First-principles data

1. ScSnO [P4/nmm, #129]: r2SCAN meta-GGA bulk modulus K 88 GPa
2. Sn2Te5 [R-3m, #166]: HSE06 hybrid DFT computed energy band gap 0.0 eV
3. Mg2Pd2Ga [Immm, #71]: r2SCAN, from the Fermi surface mean free-carrier plasma frequency ω_pl 6.71 eV
4. ZnTiN2 [Pna21]: G0W0 with spin-orbit coupling computed energy band gap 3.7 eV
5. Cd2O(OH)2 [P-3m1, #164]: r2SCAN+D4 bulk modulus K 60 GPa
6. Sc5SbSe4 [R-3m, #166]: r2SCAN+rVV10 width of the energy window where the principal components of Re ε differ in sign 0.00 eV, chroma C* 12, CIELAB lightness 60.2, a* 7, b* color value (+ yellow, − blue) 10, plasma energy (minimum over polarisation directions) 3.54 eV
7. (121)-oriented CuInSiS4 surface [I-4, #82]: r2SCAN meta-GGA (remark: may be polar) surface energy σ 0.5 J/m^2
8. BaNi5Ge3 [Cmcm]: phonons alone in r2SCAN, at 300 K r2SCAN electron mean free path at room temperature, including any spin-orbit correction 5.3 nm, phonon-limited electrical resistivity at room temperature 42.66 μΩ-cm
9. Y4NiS3 [R-3m], (01-15) surface, no spin: DFT-LDA work function φ 3.1 eV
10. AgGaGe2Se6 [Cc, #9]: r2SCAN's bands fitted to HSE06's (with spin-orbit coupling) electronic band gap used (HSE06 hybrid functional, spin-orbit effects included) 2.16 eV
11. brannerite-type CoV2O6: r2SCAN+U mean free path at which the normalized cumulative κ_ph reaches 0.5 at room temperature in r²SCAN+U BTE calculations 7.1 nm, four-phonon contribution to the total scattering rate of heat-carrying phonons at room temperature (BTE, r2SCAN+U) 8.0 %
12. RbCu2TaSe4 [Ama2, #40]: r2SCAN meta-GGA magnetization M 0.0 μB per atom
13. Sc4GeN3 [P63/mmc], (10-12) surface: r2SCAN meta-GGA surface energy σ 1.8 J/m^2
14. Na2Al2Te3S [P1, #1]: HSE06 hybrid DFT highest zone-centre vibrational wavenumber from HSE06, excluding the LO shift 451 cm^-1, HSE06 I_IR of the most intense line 705 km/mol per formula unit, ΣI_IR/V (all modes, HSE06) 9.34 km/mol per Å³, HSE06-calculated ratio of the strongest infrared line's strength to the summed strength of all lines 31 %, ν (strongest IR line, HSE06) 380 cm^-1
15. Li3MgZn [Cmcm, #63]: r2SCAN meta-GGA modulus of elasticity in shear 15 GPa, elastic modulus (E) 37 GPa
16. In3AlO6 [R-3]: r2SCAN meta-GGA max. principal κ_L (300 K, BTE, r2SCAN) 13.62 W m⁻¹ K⁻¹
17. MnPtSeO6 [P-31c]: r2SCAN+U volume per atom 11 Å^3/atom
18. α-SrSiO3 [C2/c]: r2SCAN meta-GGA modulus of elasticity in shear 44 GPa, elastic modulus (E) 113 GPa
19. Ho2Re2C3 [C2/m], (31-1) surface: GGA-PBEsol work function φ 3.6 eV
20. L21 ScNi2In: GGA-PBEsol magnetization M 0.0 μB per atom
21. InTaS2 [P-6m2]: r2SCAN meta-GGA heat of formation -1.0 eV/atom
22. CuHg2GaS4 [Cm, #8]: HSE06 hybrid DFT computed energy band gap 0.7 eV
23. LaYTe3 [Cmcm, #63]: Boltzmann equation in r2SCAN relative coherence contribution to the lattice thermal conductivity at room temperature (BTE, r2SCAN) 11.74 %, r2SCAN Boltzmann-transport lattice thermal conductivity anisotropy (highest/lowest direction) at room temperature 1.76, lattice thermal conductivity along the least conductive direction at room temperature (BTE, r2SCAN) 0.90 W m⁻¹ K⁻¹, average relative linewidth ⟨Γ/ω⟩ at room temperature from the r2SCAN phonon Boltzmann equation 2.73 %, isotropic average of the lattice thermal conductivity at room temperature at the r2SCAN level 1.2 W m⁻¹ K⁻¹
24. Na13Cd3 [Amm2]: r2SCAN+rVV10 heat of formation 0.0 eV/atom